antifluorite Sr₂Si, biaxial ε_∥ = +1.6%, (001) plane by PBEsol on HSE06 bands + spin-orbit coupling → one-third of the trace of the electron mobility tensor at 300 K 68.65 cm²/(V s), mean μ_e in the strained plane at 300 K 68.56 cm²/(V s), out-of-plane electron mobility at 300 K under in-plane strain 68.84 cm²/(V s), one-third of the trace of the hole mobility tensor at 300 K 17.24 cm²/(V s), μ_h (strain-plane average, 300 K) 17.12 cm²/(V s), 300 K hole mobility in the direction normal to the strained plane 17.49 cm²/(V s)
CdHg2ZnS4 (Cm), -1% uniaxial strain along [100] by Stillinger-Weber (force field) → V/N 24 Å3/atom